Simulation summary

| Crystal | Symmetry | Method | Calculated band gap [eV] |
|---|---|---|---|
| Ta4MoWC2N4 | Cm | PBE | 0.00 |